Calculated properties

We ran hybrid DFT (HSE06) on YAgSe2 (P212121) and found that its formation energy is -1.4 eV/atom.